Calculated properties

At the r²SCAN+rVV10 level, CsScCl3 (#194) shows a site-resolved magnetic moment (Sc) of 0.12 μ_B.
According to r2SCAN meta-GGA, Co2Pt (Cmcm) has a Co–Co nearest-neighbor distance of 2.51 Å and a first-neighbor distance r(Co–Pt) of 2.58 Å.